crystal, space group, system, functional, remark, result
"dried amorphous SiO2, with strained, exposed Si and 1.4 free OH per nm²", -, "O atom (bonded to C and Si; accepting an H bond from O; one of 3 alike) of intact adsorbed (3-aminopropyl)triethoxysilane, coverage 0.69 per nm²", r²SCAN on r²SCAN+rVV10 geometries, "one small patch, and a learned potential made the glass; the surface is metastable, as it has a lower form", "Q_Bader of O (ground state) -1.39 e; final-state Bader charge of O, including the core-hole charge -0.79 e; extra electrons in the adsorbate's Bader volumes with the core hole relative to the ground state (overestimate of charge transfer) 0.08; spread of initial-state O 1s binding-energy shifts over like sites (maximum minus minimum) 0.16 eV"
ordered ZnSe₀.₂₅S₀.₇₅, P4̄3m, "Hf substitutional on Zn (Hf_Zn), chemically ordered alloy", DD-RSH-CAM, -, "ZPL (h⁺ capture at q = +1) 2.38 eV; lattice reorganization energy λ (h⁺ capture, initial q = +1) 0.37 eV; ⟨ħω⟩ (h⁺ capture, initial q = +1) 35 meV; lower bound on the HR factor for hole capture at charge +1 10.6; classical barrier ΔEb for non-radiative hole capture in the +1 charge state 2.73 eV; photoluminescence peak energy for radiative recombination of a valence-band hole with the defect in charge state +1 2.01 eV"
diamond cubic Si, Fd-3m, "Au on Si's site next to interstitial Mn, net spin 4 μB at charge 0 and 5 μB at charge -1", hybrid DFT (HSE06), -, configuration-coordinate difference ΔQ between the q = 0 and q = -1 equilibrium geometries 1.42 amu^½ Å; maximum atomic displacement between charge states 0 and -1 0.08 Å
hexagonal gallium nitride, -, "Li–B defect pair (Liᵢ–B_Ga), charge +1, Cs symmetry, local vibrational mode: the highest of 9", DFT (r2SCAN), -, vibration angle of the defect's B atom with respect to the c-axis 71 degrees
Ru(dmbd)(CO)3 adsorbed on Ru(0001) precovered with 7.5 CO per nm², -, "1.59 nm² cell, dmbd: 2,3-dimethylbutadiene", RPBE//rev-vdW-DF2, the same calculation in rev-vdW-DF2 missed its lab check on clean surfaces, Ead (negative = bound) 0.70 eV
amorphous gallium zinc oxide with an atomic Ga:Zn ratio of 1:2, -, "O atom (bonded to 4 Zn; 2.94 Å from the defect) at an O vacancy holding one H (charge +1; as H on metal; the missing O was bonded to 1 Ga and 3 Zn; nearest metals Zn at 1.7 Å, Zn at 2.3 Å, Zn at 2.5 Å, Zn at 2.6 Å and Ga at 3.3 Å)", DFT (r2SCAN), "such values missed their lab check; a learned potential made the glass; includes a lasting rearrangement of the glass; the sign means little, as η is near 1", C_Q (e²qQ/h) of ¹⁷O 1.50 MHz; quadrupolar asymmetry 0.91
glassy GeSe, -, "one H2O molecule, lowest-energy interstitial site of one cell, centre 2.63 Å from the nearest pristine host atom, shortest contact with the host H···Se 2.17 Å", rev-vdW-DF2 on r²SCAN+rVV10 geometries, not checked against measurements; a learned potential made the glass, "dissolution energy (referenced to the free gas, negative if favorable) -0.36 eV"
adsorbate-free Mo(110), -, "surface Mo atom (bonded to 10 Mo, and to O and C of the adsorbate; level with the adsorbate-free surface's top heavy atom; one of 3 alike) beside intact adsorbed Cr(CO)6, at a coverage of 0.89/nm²", RPBE ΔSCF on r²SCAN+rVV10 geometries, "its lab check passed, but had no case like this", Mo 3d5/2 core-level binding energy relative to EF (calibrated against one experimental peak) 227.85 eV; Mo 3d5/2 relative binding energy (substrate line set to zero) -0.05 eV
W(CH₃)₆ (g) + 3 CH₃OH (g) = W (s) + 3 HCHO (g) + 6 CH₄ (g), -, -, RPBE//rev-vdW-DF2, "this method missed its lab check, putting depositions too far uphill", "electronic energy of reaction -4.56 eV; free energy of reaction, ΔGr, at 200 °C and a partial pressure of 1 bar for each gas -7.98 eV; free energy of reaction, ΔGr, at 300 °C and a partial pressure of 1 bar for each gas -8.60 eV; free energy of reaction, ΔGr, at 400 °C and a partial pressure of 1 bar for each gas -9.22 eV"
TS2 of H₂O₂-mediated oxidation of the Si-Ge bond in the Si(GeH₃)(SiH₃)(OH)-GeH₃ cluster (SiGe model) in aqueous solution, -, "3 further explicit waters, etchant at 1 mol/L, multistep oxidation; at this point: Ge-O forms, Si-Ge breaks, O-O breaks and 4 H transfers", B3LYP-D4/C-PCM, -, Si-Ge bond distance (bond to the leaving group) 2.590 Å; imag. freq. (abs. value) 169 cm^-1
clean InN(10-10), -, "neutral Sc atom on In's site, 1.61 nm² cell", RPBE//r²SCAN+rVV10, r2SCAN+rVV10 missed its lab check, "ΔE_seg from layer 6 to the surface layer, negative when the atom prefers the surface layer 0.09 eV; total-energy difference E_2nd layer − E_6th layer -0.09 eV; E_seg(6→3), negative = favourable 0.04 eV; E_seg(6→4), negative = favourable 0.01 eV"
reaction AlH(Cp)* → Al(Cp)* + H* on Al/Ru-terminated RuAl(110), -, -, RPBE//rev-vdW-DF2, "an adsorbate's ring lies on the surface, and has nearly left its metal; the top lies below the separated reactants or products", reaction barrier measured from the adsorbed reactant 0.04 eV